Calculated properties

Si (C2/m); GGA-PBE (remark: doubtful: the gap is so narrow that the bands may be inverted); CBM effective mass 0.30 m_0; vs lab value: Si (phase not stated): electron mass = 0.19 m_e (lowest value of the anisotropic mass)
Zn3In2Si3N8 (Pm), -1.5% uniaxial strain along [100], other dimensions held; GGA-PBEsol; CBM effective mass 0.23 m_0